Simulation summary

| Crystal | Symmetry | System | Functional | V/N [Å^3/atom] |
|---|---|---|---|---|
| In4BAs2PSb2 | Cm, monoclinic | biaxially strained by -0.8% in the (001) plane | DFT (LDA) | 26 |
| Y2CdCu | P4/mmm, tetragonal | - | PET-MAD-S 1.6 (machine-learned potential) | 23 |